Calculated properties

r2SCAN+SOC run on rhombohedral BaZn3Si (space group R3m), in the unit cell of BaAu3Si (remark: doubtful) finished: D(E) averaged from about 0.2 eV below to about 0.2 eV above EF = 0.533 states/eV per atom
HSEsol+SOC run on orthorhombic ZnSb2 (space group Immm), in the unit cell of MgSb2 finished: D(E) averaged from about 0.2 eV below to about 0.2 eV above EF = 0.357 states/eV per atom
PBEsol run on CaRhP (space group P63/mmc) finished: D(E) averaged from about 0.2 eV below to about 0.2 eV above EF = 0.667 states/eV per atom, Hill-averaged shear modulus GH = 32.83 GPa, Young's modulus E in the Hill approximation = 88.63 GPa, c11 = 200.2 GPa, c12 = 146.3 GPa, c13 = 51.77 GPa
r2SCAN+rVV10 run on Nb2S (space group P4/nmm), +3% uniaxial strain along [110], other dimensions held finished: D(E) averaged from about 0.2 eV below to about 0.2 eV above EF = 0.621 states/eV per atom, strain energy = 13.95 meV per atom, uniaxial stress (tension positive) = 8.421 GPa
PBEsol run on tetragonal Sc2Zr2FeRuCo2 (space group I4mm), -1.2% isotropic strain within the (001) plane finished: D(E) averaged from about 0.2 eV below to about 0.2 eV above EF = 0.443 states/eV per atom, strain energy = 4.574 meV per atom, ⟨σ∥⟩ (tension positive) = -3.973 GPa
LDA run on monoclinic ZrNbCN (space group P2_1/m) finished: D(E) averaged from about 0.2 eV below to about 0.2 eV above EF = 0.333 states/eV per atom
HSE06 run on MnP-type WP, +3% isotropic strain within the (001) plane finished: D(E) averaged from about 0.2 eV below to about 0.2 eV above EF = 0.286 states/eV per atom, strain energy = 26.52 meV per atom, ⟨σ∥⟩ (tension positive) = 9.468 GPa
PBEsol run on tetragonal Rh2PtSn (space group P4/mmm) finished: D(E) averaged from about 0.2 eV below to about 0.2 eV above EF = 0.786 states/eV per atom, avg. Fermi velocity vF = 3.688 10⁵ m/s, Hill-averaged shear modulus GH = 100.2 GPa, Young's modulus E in the Hill approximation = 262.8 GPa, c11 = 339.8 GPa, c12 = 159.7 GPa
BEEF-vdW run on orthorhombic Au5Ag (space group Cmmm) finished: D(E) averaged from about 0.2 eV below to about 0.2 eV above EF = 0.294 states/eV per atom
PBEsol run on trigonal HfTi2In3 (space group P-3m1) finished: D(E) averaged from about 0.2 eV below to about 0.2 eV above EF = 0.872 states/eV per atom, Hill-averaged shear modulus GH = 31.31 GPa, Young's modulus E in the Hill approximation = 84.91 GPa, c11 = 159.2 GPa, c12 = 109.5 GPa, c13 = 40.36 GPa
HISS run on cubic Mn2CoGe (space group F-43m) (remark: doubtful: the run may have ended in a false, metastable or unconverged electronic or spin state) finished: D(E) averaged from about 0.2 eV below to about 0.2 eV above EF = 0.284 states/eV per atom, spin polarization near the Fermi level = -13.63 %, highest spin magnetic moment among all atomic sites = 4.048 Bohr magnetons
HSE06 run on tetragonal LaAu2Si2 (space group I4/mmm) finished: D(E) averaged from about 0.2 eV below to about 0.2 eV above EF = 0.207 states/eV per atom
r²SCAN run on trigonal LaPt2CuSi2 (space group P-3m1) finished: D(E) averaged from about 0.2 eV below to about 0.2 eV above EF = 0.483 states/eV per atom, direction-averaged Drude plasma frequency = 5.548 eV, in-plane Drude plasma frequency = 6.348 eV, bare c-axis plasma frequency ωp,c = 3.426 eV, orientationally averaged ρλ figure of merit = 11.23 10⁻¹⁶ Ω m², ρλ figure of merit for basal-plane transport = 9.159 10⁻¹⁶ Ω m²
PBEsol run on Ti5Ta (space group P-1) finished: D(E) averaged from about 0.2 eV below to about 0.2 eV above EF = 1.516 states/eV per atom, Hill-averaged shear modulus GH = 38.44 GPa, Young's modulus E in the Hill approximation = 104.6 GPa, Poisson's ratio νH in the Hill approximation = 0.360, longitudinal sound speed in the polycrystalline material = 5.037 km/s, vt (polycrystal) = 2.355 km/s
r2SCAN+rVV10 run on TaWIr6 (space group P4/mmm) finished: D(E) averaged from about 0.2 eV below to about 0.2 eV above EF = 0.396 states/eV per atom
PBEsol run on tetragonal RuMo5Al2 (space group P-4m2) finished: D(E) averaged from about 0.2 eV below to about 0.2 eV above EF = 0.587 states/eV per atom, Hill-averaged shear modulus GH = 125.0 GPa, Young's modulus E in the Hill approximation = 320.0 GPa, c11 = 453.4 GPa, c12 = 141.0 GPa, c13 = 130.6 GPa